First-principles data

formula & symmetry & theory & Js [T] & spin polarization ratio at the Fermi level [%] \\
\hline
Sc4RuAg & P4/mmm & r2SCAN meta-GGA & 0.23 & 35 \\